Computed values

| Crystal | Symmetry | System | Functional | Remark | Result |
|---|---|---|---|---|---|
| KTlGeTe5 | I4/mcm | (211) surface | r2SCAN+rVV10 | - | E_surf 0.3 J/m² |
| Th4OsSe3 (thorium osmium selenide) | P2/c | - | r2SCAN+rVV10 | - | net spin moment 0.0 μB per atom |
| In2Te | P-3m1 | (11-20) surface | r2SCAN meta-GGA | on (11−20), next to In | r2SCAN H2(g) dissociative chemisorption barrier 1.177 eV; ETS for H2 dissociation in r2SCAN 1.18 eV; dissociative chemisorption energy of H2 with fragments on neighbouring sites at the r²SCAN level 0.75 eV |
| Fe4Ni15Sn | P4/mmm | - | r2SCAN meta-GGA | the magnetic order is undecided | maximum local magnetic moment 3.21 μB; saturation magnetization 1.16 T; spin polarization ratio at the Fermi energy (absolute value) 49 %; E(lowest non-FM order) − E(FM) 2 meV per magnetic atom |